First-principles data

Within DFT (r2SCAN), V2CO in P4/mmm, tetragonal (remark: not the ground state; doubtful; without LO-TO splitting) is found to have a highest zone-center phonon frequency of 608 cm⁻¹.
NbBSe in R-3m, rhombohedral (uniaxial strain ∥ [1-100]: +1.5%, transverse dimensions constant) was studied in r²SCAN+rVV10, where its density of states within about 0.2 eV of the Fermi level equals 0.200 states/eV per atom, its energy relative to the unstrained cell equals 2.944 meV/atom and its uniaxial stress, positive in tension equals 4.015 GPa.
Y2O2ClI in P4mm, tetragonal was studied in WC, where its volume equals 20.4 Å³ per atom.
Within MACE-MPA-0 (machine-learned potential), Co2Al2Ge in P-3m1, trigonal is found to have a volume of 13.5 Å³ per atom.
Within DFT-LDA, SrAu2ZnSn in I-4m2, tetragonal is found to have a formation energy of -0.54 eV per atom.
ZnGa2Te2Se2 in C2, monoclinic was studied in DFT (PBEsol), where its hole mass (harmonic mean over directions) equals 0.193 m_e, its highest zone-centre vibration of the computed cell equals 233.1 cm⁻¹, its shear modulus (Hill average) equals 22.87 GPa, its Young's modulus (Hill average) equals 57.28 GPa, its Poisson's ratio (Hill average) equals 0.252 and its longitudinal speed of sound in a polycrystal equals 3.544 km/s.
Within DFT (r2SCAN), AlB3P2As2 in Cmm2, orthorhombic is found to have a theoretical smallest direct gap of 0.807 eV.
Within rVV10, Y3LuZn2In2 in I4mm, tetragonal (remark: doubtful: it includes the strain energy of another functional's geometry) is found to have a formation energy of -0.42 eV per atom.
CrSiTe3 in R-3, rhombohedral was studied in optPBE-vdW (remark: doubtful: it includes the strain energy of another functional's geometry), where its formation energy equals -0.15 eV per atom.
Within hybrid DFT (HSE06), CsAlSe3 in Cc, monoclinic (under biaxial strain of -0.8% in the (001) plane) is found to have a theoretical smallest direct gap of 2.917 eV.
Within DFT (PBEsol), BaTa2O6 in P4/mmm, tetragonal (using the SrTa2O6 cell parameters) is found to have a lowest optical phonon at the zone centre (negative if imaginary) of 72.33 cm⁻¹.
Within DFT (PBEsol), SrMgO4 in C2 (remark: without LO-TO splitting) is found to have a highest zone-center phonon frequency of 866 cm⁻¹.